Calculated properties

When the (110) surface of Ag2GeS2Se (space group Cmc21) (6.0 Å film) is calculated with HSE06, the electron affinity χ is 3.66 eV. When the Mg₂Zn₂S₃Te (010) surface (space group Cm) (6.0 Å thick film) is calculated with HSE12, the electron affinity χ is 2.84 eV. We ran rev-vdW-DF2 on the (11-20) surface of Ca2MgO3 (space group P-3m1) (6.5 Å film) and found that its electron affinity χ is 2.05 eV. When the CaInClBr₂ (110) surface (space group Cmcm) (12.2 Å thick film) is calculated with SOGGA, the electron affinity χ is 2.92 eV. We ran MVS on the Sn₂HgS₃ (100) surface (space group I4/mmm) (7.9 Å thick film) and found that its electron affinity χ is 3.41 eV. When the MgZnS₂ (001) surface (space group Pnma) (20.6 Å thick film) is calculated with HISS, the electron affinity χ is 2.90 eV. We ran r2SCAN-L on a sheet of InRhF6 (space group C2/m) (3 layers) and found that its electron affinity χ is 5.43 eV. When the Zn₂SnSiAs₄ (100) surface (space group I4̄2m) (14.2 Å thick film) is calculated with optB88-vdW, the electron affinity χ is 4.87 eV. When the Ba₃MoO₆ (010) surface (space group C2/m) (9.1 Å thick film) is calculated with HISS (remark: doubtful: the cells may differ in a second way, such as a distortion that only some of them made, so their differences needn't come from the stated change), the electron affinity χ is 2.56 eV. When the (11-20) surface of Ga4AlN2P3 (space group R3m) (3.6 Å film) is calculated with optB88-vdW, the electron affinity χ is 3.60 eV. When the HgGeS (112̄0) surface (space group P3m1) (5.3 Å thick film) is calculated with LDA, the electron affinity χ is 4.54 eV. When the HfTi₂SiO₈ (100) surface (space group Imm2) (9.6 Å thick film) is calculated with N12-SX, the electron affinity χ is 5.62 eV. When a (11-20) film of KCuCl2 (about 10 Å thick (on the ordered crystal's own axes), with Na for the outermost K) is calculated with PBEsol, the electron affinity χ is 2.59 eV. When the CaBiO₂I (100) surface (space group I4mm) (9.9 Å thick film) is calculated with r2SCAN, the electron affinity χ is 3.43 eV. When the (010) surface of InGaPAs (space group Pmm2) (10.2 Å film) is calculated with optPBE-vdW, the electron affinity χ is 4.27 eV. When an ultrathin sheet of Mo₄Se₇S (space group R3m) (2L) is calculated with HSEsol (remark: doubtful), the electron affinity χ is 3.72 eV. We ran HSE06 on the CdPbO₃ (101̄1) surface (space group R3̄) (9.3 Å thick film) and found that its electron affinity χ is 5.86 eV. We ran HSE12 on the FrAlPo₂ (100) surface (space group C2/c) (11.2 Å thick film) and found that its electron affinity χ is 2.60 eV. We ran HSE06 on the GaAl₃N₂P₂ (010) surface (space group Cm) (6.9 Å thick film) and found that its electron affinity χ is 3.32 eV. We ran HSE06 on the Cd₄ZnSTe₄ (112̄0) surface (space group R3m) (6.6 Å thick film) and found that its electron affinity χ is 3.54 eV. We ran HSE06 on the MgCd₂Sn₂Se₅ (112̄0) surface (space group R3m) (4.1 Å thick film) and found that its electron affinity χ is 3.22 eV. When the BaZn₂Sb₂ (010) surface (space group Pnma) (6.7 Å thick film) is calculated with PBEsol, the electron affinity χ is 3.44 eV. We ran HSE06 on an ultrathin sheet of GeBi₂S₂Te₂ (space group R3m) (1-layer slab) (remark: doubtful) and found that its electron affinity χ is 3.89 eV. We ran PBEsol on the (010) surface of CdZnO2 (space group Pna21) (13.7 Å film) and found that its electron affinity χ is 5.37 eV. We ran HISS+SOC on a sheet of PbGeI4 (space group C2/m) (2 layers) and found that its electron affinity χ is 4.06 eV. We ran r2SCAN on the In₂Te₃ (0001) surface (space group R3̄c) (10.0 Å thick film) and found that its electron affinity χ is 5.31 eV. When the MgVO₃ (010) surface (space group Cmcm) (10.1 Å thick film) is calculated with HSE12s, the electron affinity χ is 2.96 eV. We ran EV93 on a neutral Te vacancy (next to 3 In) in a sheet of InSbSeTe2 (35-atom cell) (remark: doubtful) and found that its electron affinity χ is 3.99 eV. We ran r2SCAN+D3(BJ) on an ultrathin sheet of Bi₃Sb₃S₄Te₅ (space group P1) (1-layer slab) (remark: doubtful) and found that its electron affinity χ is 4.20 eV. When the SrScCuTe₃ (010) surface (space group P2₁/m) (4.2 Å thick film) is calculated with HSEsol, the electron affinity χ is 3.10 eV. We ran HSE06 on the (010) surface of Bi3AsSe3 (space group P21/m) (8.4 Å film) and found that its electron affinity χ is 4.34 eV. We ran r2SCAN+rVV10 on a sheet of MoSSe (space group Pmma) (1 layer) and found that its electron affinity χ is 4.07 eV.